Computed values

Ti₂TaMo₃ in Cmmm, No. 65 by HSE06 => density of states within about 0.2 eV of the Fermi level 1.194 states/eV per atom
TaAg2Ga3 in P4mm by HSE06 (remark: doubtful) => density of states within about 0.2 eV of the Fermi level 0.360 states/eV per atom
Ti₂NbGe₂Si₄ in C222, No. 21 by HSE06 => density of states within about 0.2 eV of the Fermi level 0.241 states/eV per atom
Ti₂IrSi₅ in C222, No. 21 by WC => density of states within about 0.2 eV of the Fermi level 0.483 states/eV per atom